Relaxed structures from a DFT study of these cases:
- bis(ethylcyclopentadienyl)ruthenium adsorbed on a full inhibitor layer of 3-hexyne (bound by hexyne + H* → C6H11*; 2.7 per nm²) on amorphous WO3 with 4.1 OH per nm² (a model of tungsten's native oxide)
- the reaction O-H* + Ru(EtCp)2 → O-Ru(EtCp)* + EtCpH (Ru(EtCp)2 = bis(ethylcyclopentadienyl)ruthenium) at a full inhibitor layer of 3-hexyne (bound by hexyne + H* → C6H11*; 2.7 per nm²) on amorphous WO3 with 4.1 OH per nm² (a model of tungsten's native oxide)
- the reaction O-[C6H11]* + Ru(EtCp)2 → O-Ru(EtCp)* + [C6H11]EtCp (Ru(EtCp)2 = bis(ethylcyclopentadienyl)ruthenium) at a full inhibitor layer of 3-hexyne (bound by hexyne + H* → C6H11*; 2.7 per nm²) on amorphous WO3 with 4.1 OH per nm² (a model of tungsten's native oxide)
- bis(ethylcyclopentadienyl)ruthenium adsorbed on a full inhibitor layer of 3-hexyne (bound by hexyne + H* → C6H11*; 2.7 per nm²), less one molecule per cell, on amorphous WO3 with 4.1 OH per nm² (a model of tungsten's native oxide)
- the reaction O-H* + Ru(EtCp)2 → O-Ru(EtCp)* + EtCpH (Ru(EtCp)2 = bis(ethylcyclopentadienyl)ruthenium) at a full inhibitor layer of 3-hexyne (bound by hexyne + H* → C6H11*; 2.7 per nm²), less one molecule per cell, on amorphous WO3 with 4.1 OH per nm² (a model of tungsten's native oxide)
- the reaction O-[C6H11]* + Ru(EtCp)2 → O-Ru(EtCp)* + [C6H11]EtCp (Ru(EtCp)2 = bis(ethylcyclopentadienyl)ruthenium) at a full inhibitor layer of 3-hexyne (bound by hexyne + H* → C6H11*; 2.7 per nm²), less one molecule per cell, on amorphous WO3 with 4.1 OH per nm² (a model of tungsten's native oxide)

They can include metastable forms and reference structures, such as a clean host or a free molecule. Learned potentials proposed many of the starting structures, and made any amorphous part.

A slab (C31H54O75RuW24), relaxed in r2SCAN+rVV10 with the first 41 atoms held:
185
Lattice="13 0 0 -6.5 11.2583 0 0 0 32.5" pbc="T T F"
O 9.265 6.312 6
O 4.03 7.802 6.834
O 5.083 1.396 6.901
O 6.802 7.093 6.996
W 8.525 6.497 7.505
O 9.619 2.319 7.848
W 5.19 7.299 7.954
O -4.59 11.031 8.09
O 8.461 4.839 8.161
O -3.351 7.589 8.39
W 5.209 1.922 8.495
O -0.436 8.037 8.541
O 4.078 3.421 8.591
O 6.772 2.964 8.651
O 0 2.267 8.779
O 4.562 5.848 8.786
O 1.914 5.646 9.039
W 8.707 3.062 9.056
O 5.324 8.605 9.173
O 6.236 0.538 9.312
O -2.498 9.727 9.434
O 3.776 1.086 9.534
O 7.17 6.813 9.628
W -1.751 8.041 9.59
W 3.143 4.679 9.686
W -3.952 10.958 9.659
O -5.116 9.355 10.006
O -2.032 6.262 10.066
O 8.383 1.628 10.191
O 9.856 3.882 10.182
O 2.038 3.284 10.321
W 0.402 2.379 10.408
O 1.269 0.734 10.642
W 6.707 8.163 10.662
O -0.513 4.042 10.75
W 7.045 0.512 11.014
O 11.819 1.503 11.228
O 2.555 7.682 11.188
O 1.342 10.29 11.179
O 3.686 5.254 11.291
O -0.996 8.367 11.286
O 5.618 9.782 11.289
W -1.917 4.968 11.443
O 5.358 0.305 11.744
O 5.33 7.209 11.653
O -3.482 10.464 11.779
O 9.223 5.682 11.998
O 7.722 7.874 12.2
W 5.114 11.227 12.183
W 3.652 7.069 12.347
O -1 6.115 12.442
O 7.371 1.574 12.585
O 0.63 2.594 12.661
O 3.451 11.12 12.695
O 3.196 1.722 12.815
O 10.658 3.765 12.841
W 3.896 0.177 12.975
O -2.787 7.758 13.247
W -0.746 8.24 13.214
W 8.751 6.762 13.345
O 1.023 8.689 13.319
O 3.743 8.633 13.382
O 6.14 11.178 13.613
O -1.365 9.81 13.655
O 3.27 6.112 13.883
O 7.113 5.973 14.025
O 5.343 1.013 14.239
O 6.393 3.487 14.335
W 2.473 9.738 14.326
W 6.942 1.771 14.415
W 0.699 3.02 14.351
O -3.665 10.826 14.545
O 1.438 11.205 14.501
O 2.227 3.872 14.596
O 9.64 5.436 14.566
O 11.273 1.908 14.713
O 8.87 2.742 14.689
W 10.33 3.729 14.721
O -0.599 4.2 14.703
O -0.818 7.407 14.82
O 8.328 8.077 14.933
H 0.039 6.857 15.148
O 4.021 10.571 15.25
O 0.669 1.6 15.498
W 6.356 5.127 15.531
O 1.172 6.301 15.452
W 11.906 0.45 15.638
W -4.568 9.7 15.643
O 2.095 8.845 15.715
O 4.605 4.787 15.805
W 2.686 5.513 15.787
O 6.768 10.336 16.047
H -1.121 10.83 16.165
O 6.999 1.635 16.279
O 10.678 3.914 16.573
O 7.366 4.278 16.608
H -1.83 6.399 16.641
O 6.418 6.724 16.569
H 3.069 1.039 16.772
H 1.304 10.406 16.898
H 8.826 5.981 16.954
O 3.354 6.777 16.999
H -0.85 9.309 16.996
O 2.107 4.432 17.083
O -3.657 9.582 17.079
C -0.829 10.393 17.12
O 11.553 0.832 17.266
C -1.427 4.524 17.415
C -1.268 5.85 17.389
C 7.238 1.079 17.492
C 0.556 10.861 17.545
C 7.2 7.214 17.573
H 0.186 7.354 17.723
H 3.109 9.184 17.742
C 2.873 1.29 17.803
H -0.306 2.742 17.757
C 8.506 6.524 17.84
H -1.58 10.664 17.862
H -3.741 7.292 18.015
H 5.809 8.7 18.067
H 0.95 0.219 18.27
H 4.544 2.706 18.261
Ru 1.703 2.921 18.324
H 7.755 2.917 18.296
H 4.982 4.949 18.321
C -0.435 6.672 18.316
C 3.314 7.195 18.297
C 6.775 8.262 18.299
C -0.774 3.562 18.361
C 7.609 1.866 18.513
C 1.761 0.846 18.608
C 3.656 2.189 18.591
C 3.197 8.499 18.577
H 0.786 10.517 18.552
H -1.954 8.176 18.73
H 10.351 2.579 18.754
H 7.603 4.89 18.946
H 0.264 6.054 18.887
H -0.013 4.115 18.952
C 8.447 5.57 19.033
H 9.359 4.974 19.08
H 2.653 5.37 19.175
H -5.065 9.794 19.224
C 11.226 2.909 19.314
C 4.802 5.409 19.293
C 3.447 6.11 19.324
C -1.307 7.488 19.278
H 5.606 6.121 19.477
C 7.541 8.804 19.465
H -4.579 8.194 19.662
H 11.656 2.037 19.801
C 7.835 1.398 19.918
C 1.851 1.456 19.896
C 3.004 2.32 19.861
H -1.941 6.832 19.879
H 3.481 10.118 19.911
H 8.851 0.994 20.028
H 8.341 6.11 19.977
H -0.689 8.08 19.953
C 3.193 9.063 19.969
H -2.089 3.624 20.076
H 4.856 4.629 20.055
H 7.161 0.569 20.156
H 1.059 9.452 20.171
H 3.279 6.55 20.308
H 3.961 8.574 20.573
H 5.879 9.609 20.608
H 0.024 0.776 20.723
H 3.325 2.966 20.665
C 1.86 8.949 20.711
C 6.704 8.908 20.739
H 8.353 3.325 20.773
H 1.566 7.904 20.826
C 7.637 2.517 20.936
H 6.636 2.947 20.851
H 6.278 7.94 21.016
C 0.962 1.214 21.072
H 0.247 3.248 21.312
H 7.314 9.259 21.574
H 1.431 0.446 21.699
H 1.928 9.396 21.706
C 0.694 2.456 21.915
H 7.764 2.151 21.956
H 1.614 2.847 22.351
H 0.011 2.227 22.735

A slab (C32H54O75RuW24), relaxed in r2SCAN+rVV10 with the first 41 atoms held:
186
Lattice="13 0 0 -6.5 11.2583 0 0 0 32.5" pbc="T T F"
O 9.265 6.312 6
O 4.03 7.802 6.834
O 5.083 1.396 6.901
O 6.802 7.093 6.996
W 8.525 6.497 7.505
O 9.619 2.319 7.848
W 5.19 7.299 7.954
O -4.59 11.031 8.09
O 8.461 4.839 8.161
O -3.351 7.589 8.39
W 5.209 1.922 8.495
O -0.436 8.037 8.541
O 4.078 3.421 8.591
O 6.772 2.964 8.651
O 0 2.267 8.779
O 4.562 5.848 8.786
O 1.914 5.646 9.039
W 8.707 3.062 9.056
O 5.324 8.605 9.173
O 6.236 0.538 9.312
O -2.498 9.727 9.434
O 3.776 1.086 9.534
O 7.17 6.813 9.628
W -1.751 8.041 9.59
W 3.143 4.679 9.686
W -3.952 10.958 9.659
O -5.116 9.355 10.006
O -2.032 6.262 10.066
O 8.383 1.628 10.191
O 9.856 3.882 10.182
O 2.038 3.284 10.321
W 0.402 2.379 10.408
O 1.269 0.734 10.642
W 6.707 8.163 10.662
O -0.513 4.042 10.75
W 7.045 0.512 11.014
O 11.819 1.503 11.228
O 2.555 7.682 11.188
O 1.342 10.29 11.179
O 3.686 5.254 11.291
O -0.996 8.367 11.286
O 5.702 9.833 11.345
W -1.937 4.942 11.447
O 5.265 7.302 11.635
O 5.37 0.197 11.731
O -3.496 10.395 11.776
O 9.235 5.748 11.971
O 7.747 7.903 12.192
W 5.126 11.243 12.231
O -1.014 6.106 12.44
W 3.569 7.025 12.374
O 7.279 1.65 12.521
O 3.223 1.683 12.634
O 3.474 10.985 12.731
O 10.597 3.756 12.801
W 3.889 0.149 12.937
O 0.621 2.797 12.885
W -0.712 8.177 13.176
W 8.757 6.794 13.338
O -2.717 7.719 13.393
O 1.004 8.684 13.364
O 2.318 6.013 13.457
O 3.578 8.449 13.584
O 12.595 0.025 13.697
O -1.357 9.72 13.668
O 4.616 5.82 14.012
O 7.224 5.912 13.991
O 5.324 0.964 14.185
W 6.865 1.848 14.359
O 6.145 3.503 14.374
O 1.433 11.238 14.418
O 8.656 2.827 14.488
O 9.668 5.473 14.544
W 2.427 9.761 14.46
O -3.67 10.891 14.534
W 0.737 3.239 14.559
O 2.62 3.476 14.67
W 10.186 3.715 14.717
O -0.881 4.091 14.784
O -0.576 7.171 14.814
O 10.934 1.818 14.886
O 8.218 8.161 14.88
W 3.147 5.282 15.047
H -1.345 6.604 14.984
O 3.989 10.459 15.348
W 6.213 5.228 15.417
H 0.524 5.753 15.472
O 0.444 1.785 15.561
O 1.159 5.012 15.56
W -4.601 9.769 15.617
W 11.796 0.474 15.736
O 1.838 8.964 15.865
O 4.496 4.587 16.132
O 6.774 10.444 16.084
O 7.004 1.615 16.2
O 2.947 6.697 16.204
H 2.322 7.466 16.18
H 4.375 1.7 16.303
O 5.952 6.85 16.307
H -1.114 10.685 16.36
O 7.38 4.602 16.485
O 10.239 3.894 16.573
H -2.701 6.455 16.615
O -3.704 9.541 17.05
C 5.511 0.081 17.233
C 6.878 0.682 17.187
C 4.414 1.147 17.241
H -0.232 7.954 17.286
H 4.285 8.404 17.298
H 3.445 0.674 17.396
O 11.46 0.806 17.372
C -2.228 5.997 17.479
H 8.116 6.749 17.535
C 6.119 7.456 17.52
C -2.192 4.659 17.553
H 8.855 0.99 17.713
C 5.142 8.267 17.95
C 7.948 0.438 17.951
H 4.562 1.868 18.045
H 2.364 2.798 17.968
H 0.42 6.539 18.129
H -1.072 10.692 18.107
H 1.281 0.707 18.153
H -1.102 2.994 18.229
C -0.262 7.39 18.22
C 7.378 7.108 18.256
H 3.137 5.311 18.543
C -1.685 6.911 18.532
H -2.346 7.78 18.609
C -1.626 3.846 18.668
H 7.792 8.018 18.699
H 2.114 9.849 18.72
C 2.137 3.332 18.878
H 6.693 5.159 18.93
H 0.111 8.035 19.019
H 9.507 2.812 19.076
C 1.534 10.715 19.066
C 1.333 0.415 19.203
H -0.881 4.434 19.206
C 2.551 4.665 19.182
H 4.783 9.927 19.221
C 7.17 6.05 19.34
C 5.076 8.875 19.307
H 0.544 10.332 19.321
H -5.698 10.725 19.297
H 2.383 0.258 19.456
H 6.121 3.012 19.533
H -1.695 6.415 19.507
C 10.286 3.349 19.62
H 3.07 8.128 19.721
H -0.345 1.595 19.806
H 8.129 5.754 19.77
H 6.054 8.854 19.794
C 1.385 2.818 19.987
H 9.718 0.379 20.076
H 4.768 0.752 20.108
C 0.709 1.485 20.086
H 9.815 4.186 20.14
H 6.538 6.435 20.141
C 4.058 8.134 20.187
C 8.703 0.047 20.306
H 4.355 7.092 20.328
H 10.702 2.676 20.371
C 5.544 2.829 20.428
C 2.052 4.992 20.479
H 8.144 0.91 20.674
C 4.83 1.631 20.733
Ru 3.411 3.287 20.656
C 1.336 3.858 20.972
H 2.188 5.93 20.995
H 0.714 1.164 21.133
H 2.26 10.568 21.109
H 3.97 8.608 21.166
C 5.371 3.727 21.524
H 5.79 4.717 21.605
H 0.831 3.794 21.925
H 2.919 0.098 21.979
C 4.211 1.775 22.015
C 4.551 3.08 22.5
C 3.432 0.713 22.726
H 4.135 0.042 23.237
H 1.727 1.933 23.26
H 4.244 3.505 23.443
C 2.427 1.247 23.739
H 1.86 0.432 24.191
H 2.926 1.789 24.544

A slab (C32H54O75RuW24), relaxed in r2SCAN+rVV10 with the first 41 atoms held:
186
Lattice="13 0 0 -6.5 11.2583 0 0 0 32.5" pbc="T T F"
O 9.265 6.312 6
O 4.03 7.802 6.834
O 5.083 1.396 6.901
O 6.802 7.093 6.996
W 8.525 6.497 7.505
O 9.619 2.319 7.848
W 5.19 7.299 7.954
O -4.59 11.031 8.09
O 8.461 4.839 8.161
O -3.351 7.589 8.39
W 5.209 1.922 8.495
O -0.436 8.037 8.541
O 4.078 3.421 8.591
O 6.772 2.964 8.651
O 0 2.267 8.779
O 4.562 5.848 8.786
O 1.914 5.646 9.039
W 8.707 3.062 9.056
O 5.324 8.605 9.173
O 6.236 0.538 9.312
O -2.498 9.727 9.434
O 3.776 1.086 9.534
O 7.17 6.813 9.628
W -1.751 8.041 9.59
W 3.143 4.679 9.686
W -3.952 10.958 9.659
O -5.116 9.355 10.006
O -2.032 6.262 10.066
O 8.383 1.628 10.191
O 9.856 3.882 10.182
O 2.038 3.284 10.321
W 0.402 2.379 10.408
O 1.269 0.734 10.642
W 6.707 8.163 10.662
O -0.513 4.042 10.75
W 7.045 0.512 11.014
O 11.819 1.503 11.228
O 2.555 7.682 11.188
O 1.342 10.29 11.179
O 3.686 5.254 11.291
O -0.996 8.367 11.286
O 5.688 9.832 11.332
W -1.939 4.943 11.448
O 5.274 7.296 11.63
O 5.367 0.21 11.727
O -3.496 10.394 11.776
O 9.243 5.758 11.967
O 7.756 7.911 12.189
W 5.115 11.239 12.22
O -1.009 6.102 12.441
W 3.573 7.018 12.368
O 7.292 1.609 12.566
O 3.218 1.688 12.618
O 3.461 10.985 12.729
O 10.576 3.758 12.802
W 3.884 0.159 12.934
O 0.634 2.798 12.852
W -0.702 8.179 13.169
W 8.761 6.8 13.336
O -2.702 7.712 13.405
O 1.014 8.696 13.351
O 2.336 6.023 13.46
O 3.607 8.452 13.57
O -1.353 9.721 13.647
O 12.598 0.017 13.675
O 4.632 5.802 14
O 7.23 5.905 13.97
O 5.296 0.955 14.205
W 6.856 1.798 14.404
O 6.181 3.473 14.392
W 2.452 9.751 14.443
W 0.748 3.243 14.525
O 9.662 5.474 14.549
O -3.668 10.9 14.535
O 1.442 11.226 14.469
O 8.666 2.809 14.562
O 2.632 3.467 14.646
W 10.187 3.721 14.721
O -0.873 4.089 14.752
O -0.544 7.177 14.81
O 10.946 1.824 14.853
O 8.215 8.161 14.867
W 3.178 5.261 15.047
H -1.307 6.604 14.98
O 3.998 10.463 15.328
W 6.243 5.213 15.41
H 0.549 5.775 15.382
O 0.452 1.787 15.523
O 1.169 5.024 15.506
W -4.615 9.772 15.6
W 11.805 0.488 15.707
O 1.891 8.911 15.838
H -0.547 10.336 15.865
O 4.534 4.564 16.115
O 6.758 10.44 16.057
O 2.977 6.653 16.227
H 2.374 7.439 16.176
O 6.964 1.583 16.251
O 5.977 6.834 16.294
O 7.428 4.605 16.472
O 10.32 3.908 16.588
H -2.447 6.458 16.623
H 3.282 1.674 16.773
C -0.816 10.478 16.909
H 4.36 8.534 17.029
H -1.625 11.208 16.954
O -3.765 9.547 17.058
O 11.474 0.81 17.345
H -1.209 9.535 17.284
C 7.45 1 17.377
C -1.865 5.959 17.395
H 1.396 3.453 17.531
C -1.95 4.625 17.495
C 6.063 7.462 17.504
C 3.269 2.233 17.697
H -0.417 7.463 17.677
H 1.169 10.16 17.659
C 0.376 10.911 17.741
H 8.663 2.646 17.779
H 8.028 6.704 17.752
C 5.108 8.357 17.794
C 8.355 1.66 18.111
C 2.284 3.19 18.084
H -1.376 2.753 18.284
C -1.056 6.826 18.302
C 7.196 7.03 18.383
H -5.755 10.673 18.432
C -1.353 3.797 18.594
H -2.606 8.314 18.601
H 5.146 1.58 18.731
C 4.257 2.192 18.727
H -0.302 4.06 18.727
H 6.404 5.042 18.787
H 0.099 10.939 18.801
H -0.384 6.218 18.912
H 7.551 7.893 18.952
H 4.825 10.109 18.954
H 2.738 8.712 19.066
C 4.892 9.025 19.104
C -1.912 7.725 19.2
C 2.667 3.74 19.346
C 6.799 5.899 19.336
H 8.916 0.021 19.364
C 8.91 1.114 19.388
C -5.434 11.089 19.373
H 9.954 1.42 19.481
Ru 2.332 1.596 19.565
C 3.583 8.535 19.738
H -0.567 1.277 19.845
C 3.892 3.119 19.757
H 9.842 3.805 19.803
H -1.28 8.413 19.767
H 5.727 8.853 19.786
H -3.507 10.031 19.762
C -2.088 3.977 19.925
H 2.122 4.491 19.899
H 7.663 5.562 19.913
H -2.499 7.134 19.906
H 3.625 7.461 19.934
H 6.031 6.239 20.034
C 0.369 0.821 20.128
C -4.249 10.743 20.09
H -1.956 4.988 20.311
H 7.093 1.23 20.579
C 8.123 1.59 20.614
H 8.082 2.68 20.66
H -1.711 3.277 20.674
H 5.568 3.98 20.737
H 3.386 9.055 20.677
H 5.011 0.111 21.009
C 4.677 3.4 21.001
C 2.298 0.26 21.295
C 1.128 1.088 21.308
H 5.049 2.454 21.404
H 8.578 1.227 21.539
H -1.956 9.794 21.645
H 3.606 5.143 21.729
C -1.844 10.849 21.901
H 0.868 1.789 22.087
C 3.889 4.145 22.07
H 2.972 3.606 22.32
C 3.334 0.184 22.372
H -1.078 10.924 22.675
H 3.496 1.187 22.78
H 4.479 4.262 22.98
H -3.557 10.84 23.202

A slab (C32H54O75RuW24), relaxed in r2SCAN+rVV10 with the first 41 atoms held:
186
Lattice="13 0 0 -6.5 11.2583 0 0 0 32.5" pbc="T T F"
O 9.265 6.312 6
O 4.03 7.802 6.834
O 5.083 1.396 6.901
O 6.802 7.093 6.996
W 8.525 6.497 7.505
O 9.619 2.319 7.848
W 5.19 7.299 7.954
O -4.59 11.031 8.09
O 8.461 4.839 8.161
O -3.351 7.589 8.39
W 5.209 1.922 8.495
O -0.436 8.037 8.541
O 4.078 3.421 8.591
O 6.772 2.964 8.651
O 0 2.267 8.779
O 4.562 5.848 8.786
O 1.914 5.646 9.039
W 8.707 3.062 9.056
O 5.324 8.605 9.173
O 6.236 0.538 9.312
O -2.498 9.727 9.434
O 3.776 1.086 9.534
O 7.17 6.813 9.628
W -1.751 8.041 9.59
W 3.143 4.679 9.686
W -3.952 10.958 9.659
O -5.116 9.355 10.006
O -2.032 6.262 10.066
O 8.383 1.628 10.191
O 9.856 3.882 10.182
O 2.038 3.284 10.321
W 0.402 2.379 10.408
O 1.269 0.734 10.642
W 6.707 8.163 10.662
O -0.513 4.042 10.75
W 7.045 0.512 11.014
O 11.819 1.503 11.228
O 2.555 7.682 11.188
O 1.342 10.29 11.179
O 3.686 5.254 11.291
O -0.996 8.367 11.286
O 5.701 9.832 11.344
W -1.937 4.942 11.447
O 5.265 7.303 11.634
O 5.371 0.197 11.733
O -3.495 10.393 11.777
O 9.236 5.748 11.968
O 7.748 7.903 12.191
W 5.125 11.243 12.229
O -1.014 6.106 12.44
W 3.569 7.026 12.375
O 7.28 1.65 12.522
O 3.224 1.679 12.636
O 3.473 10.986 12.73
O 10.598 3.755 12.8
W 3.889 0.146 12.94
O 0.625 2.794 12.875
W -0.71 8.177 13.175
W 8.758 6.794 13.335
O -2.716 7.72 13.39
O 1.005 8.685 13.362
O 2.32 6.013 13.458
O 3.579 8.451 13.583
O 12.594 0.026 13.696
O -1.355 9.72 13.669
O 4.618 5.822 14.014
O 7.226 5.91 13.99
O 5.323 0.962 14.19
W 6.863 1.849 14.358
O 6.144 3.504 14.37
O 1.433 11.241 14.418
O 8.658 2.832 14.486
O 9.672 5.476 14.541
W 2.427 9.764 14.46
O -3.667 10.887 14.538
W 0.741 3.237 14.551
O 2.624 3.477 14.661
W 10.188 3.717 14.715
O -0.876 4.089 14.776
O -0.576 7.172 14.812
O 10.934 1.82 14.891
O 8.217 8.158 14.876
W 3.149 5.28 15.048
H -1.345 6.606 14.985
O 3.99 10.46 15.348
W 6.215 5.228 15.415
H 0.526 5.746 15.477
O 0.448 1.782 15.551
O 1.163 5.007 15.561
W -4.6 9.763 15.618
W 11.8 0.474 15.733
O 1.836 8.965 15.863
O 4.499 4.584 16.131
O 6.774 10.44 16.08
O 7.013 1.623 16.198
O 2.95 6.696 16.205
H 2.322 7.463 16.187
H 4.377 1.585 16.345
O 5.959 6.847 16.313
H -1.017 10.632 16.385
O 7.382 4.595 16.48
O 10.25 3.903 16.572
H -2.711 6.471 16.614
O -3.707 9.526 17.052
C 6.951 0.68 17.181
C 5.609 0.029 17.257
C 4.48 1.062 17.295
H -0.191 7.94 17.259
H 4.309 8.42 17.303
O 11.473 0.805 17.372
H 3.537 0.566 17.516
C -2.168 4.676 17.538
C -2.217 6.014 17.466
C 6.124 7.439 17.534
H 8.109 6.698 17.566
H 8.92 1.081 17.674
C 8.047 0.48 17.92
H 2.417 2.72 17.957
C 5.156 8.261 17.963
H 1.31 0.647 18.139
H 4.651 1.811 18.069
H 0.443 6.522 18.11
H -0.931 10.638 18.133
H -1.097 2.995 18.21
C -0.228 7.382 18.196
C 7.366 7.056 18.282
H 3.198 5.233 18.526
C -1.657 6.925 18.514
C -1.572 3.876 18.648
H -2.306 7.803 18.588
H 2.332 9.924 18.648
H 7.789 7.949 18.749
C 2.166 3.267 18.853
H 6.604 5.12 18.908
H 0.156 8.027 18.99
C 1.705 10.746 19.017
H -0.785 4.456 19.131
C 1.322 0.36 19.192
H 9.554 2.914 19.183
C 2.585 4.601 19.154
C 7.118 5.979 19.339
C 5.086 8.852 19.328
H 4.808 9.909 19.255
H 0.743 10.298 19.276
H -5.728 10.681 19.272
H 2.36 0.186 19.48
H -1.671 6.434 19.49
H 6.12 2.965 19.602
H -0.358 1.564 19.738
C 10.374 3.445 19.669
H 3.067 8.127 19.719
H 8.063 5.632 19.76
H 6.06 8.81 19.821
C 1.38 2.772 19.949
H 9.839 0.498 20.022
C 0.688 1.447 20.046
H 4.756 0.703 20.15
H 9.957 4.314 20.18
H 6.502 6.369 20.15
C 4.053 8.11 20.188
C 8.853 0.094 20.261
H 4.336 7.063 20.31
H 10.808 2.786 20.423
C 2.056 4.947 20.435
C 5.525 2.782 20.485
H 8.244 0.909 20.658
Ru 3.392 3.235 20.659
C 4.805 1.582 20.777
C 1.317 3.824 20.922
H 2.195 5.887 20.948
H 2.472 10.602 21.044
H 0.663 1.138 21.097
H 3.968 8.565 21.177
C 5.321 3.684 21.573
H 5.728 4.68 21.657
H 0.795 3.771 21.867
H 2.853 0.061 21.98
C 4.154 1.729 22.044
C 4.479 3.038 22.531
C 3.359 0.667 22.738
H 1.66 1.902 23.257
H -2.448 11.248 23.253
H 4.137 3.471 23.459
C 2.344 1.201 23.74
H 1.758 0.389 24.172
H 2.835 1.727 24.56

A slab (C18H36O75W24), relaxed in r2SCAN+rVV10 with the first 41 atoms held:
153
Lattice="13 0 0 -6.5 11.2583 0 0 0 30" pbc="T T F"
O 9.265 6.312 6
O 4.03 7.802 6.834
O 5.083 1.396 6.901
O 6.802 7.093 6.995
W 8.525 6.497 7.505
O 9.619 2.319 7.848
W 5.19 7.299 7.954
O -4.59 11.031 8.09
O 8.461 4.839 8.161
O -3.351 7.589 8.39
W 5.209 1.922 8.495
O -0.436 8.037 8.541
O 4.078 3.421 8.591
O 6.772 2.964 8.651
O 0 2.267 8.779
O 4.562 5.848 8.786
O 1.914 5.646 9.039
W 8.707 3.062 9.056
O 5.324 8.605 9.173
O 6.236 0.538 9.312
O -2.498 9.727 9.434
O 3.776 1.086 9.534
O 7.17 6.813 9.628
W -1.751 8.041 9.59
W 3.143 4.679 9.686
W -3.952 10.958 9.659
O -5.116 9.355 10.006
O -2.032 6.262 10.066
O 8.383 1.628 10.191
O 9.856 3.882 10.182
O 2.038 3.284 10.321
W 0.402 2.379 10.408
O 1.269 0.734 10.642
W 6.707 8.163 10.662
O -0.513 4.042 10.75
W 7.045 0.512 11.014
O 11.819 1.503 11.228
O 2.555 7.682 11.188
O 1.342 10.29 11.179
O 3.686 5.254 11.291
O -0.996 8.367 11.286
O 5.689 9.831 11.326
W -1.938 4.942 11.447
O 5.267 7.3 11.632
O 5.372 0.2 11.734
O -3.495 10.399 11.777
O 9.235 5.754 11.983
O 7.745 7.91 12.199
W 5.116 11.237 12.218
O -1.015 6.104 12.439
W 3.571 7.024 12.372
O 7.29 1.632 12.534
O 3.232 1.693 12.62
O 3.465 10.981 12.724
O 10.584 3.757 12.797
W 3.888 0.159 12.937
O 0.64 2.797 12.867
W -0.714 8.182 13.174
W 8.756 6.803 13.346
O -2.712 7.721 13.391
O 1.006 8.693 13.357
O 2.331 6.018 13.47
O 3.586 8.451 13.575
O 12.603 0.006 13.673
O -1.358 9.723 13.673
O 4.634 5.832 14.027
O 7.237 5.913 14.004
O 5.315 0.961 14.198
O 6.152 3.492 14.334
W 6.863 1.833 14.369
O 1.431 11.234 14.439
O 8.662 2.829 14.525
W 0.75 3.252 14.54
W 2.422 9.754 14.451
O -3.68 10.91 14.529
O 9.681 5.48 14.565
O 2.633 3.49 14.654
W 10.194 3.722 14.714
O -0.865 4.111 14.742
O 10.948 1.819 14.81
O -0.567 7.168 14.803
H -1.314 6.564 14.94
O 8.241 8.173 14.903
W 3.168 5.29 15.059
O 3.99 10.456 15.322
W 6.232 5.189 15.422
O 0.44 1.802 15.537
H 0.544 5.752 15.498
O 1.179 5.012 15.582
W -4.611 9.797 15.618
W 11.788 0.483 15.69
O 1.856 8.944 15.859
O 4.516 4.564 16.127
O 6.76 10.474 16.063
O 6.968 1.616 16.209
O 2.993 6.696 16.23
H 2.399 7.491 16.196
O 7.412 4.51 16.442
O 6.046 6.784 16.37
H 4.346 1.966 16.548
O 10.347 3.848 16.58
H -1.313 10.877 16.573
H -2.369 6.403 16.735
O -3.736 9.636 17.073
H -0.579 8.357 17.152
C 6.822 0.763 17.262
O 11.424 0.817 17.32
H 4.744 8.637 17.339
C 5.417 0.277 17.42
H 8.33 6.518 17.397
C 4.386 1.404 17.481
C -1.866 4.512 17.479
C -1.778 5.848 17.459
C 6.425 7.435 17.506
H 8.848 0.917 17.662
H 3.395 0.989 17.67
C 5.636 8.435 17.927
C 7.91 0.469 17.983
H -0.697 2.811 17.953
C -0.96 8.128 18.15
C 7.676 6.938 18.165
H -1.975 8.521 18.217
H 4.621 2.108 18.283
H -1.146 10.912 18.311
H 0.107 6.274 18.364
C -0.929 6.633 18.418
C -1.194 3.63 18.476
H 8.208 7.789 18.594
H 6.841 5.048 18.859
H -0.337 8.655 18.872
H 1.884 9.856 18.855
H 5.704 10.299 18.919
H 9.994 2.55 18.965
H -0.425 4.206 18.991
C 7.421 5.885 19.247
C 5.844 9.24 19.16
C 1.468 10.824 19.168
H -1.253 6.437 19.447
C 10.806 3.061 19.482
H 6.865 9.126 19.532
H 0.464 10.616 19.54
H 8.37 5.49 19.613
H 3.821 8.943 19.899
H 9.855 0.289 19.953
H 11.291 2.341 20.143
H 10.375 3.857 20.092
H 6.88 6.319 20.09
C 8.828 0.139 20.292
C 4.847 8.848 20.258
H 8.441 1.105 20.623
H 4.996 7.811 20.565
H 4.958 9.49 21.133
H 2.351 10.723 21.15
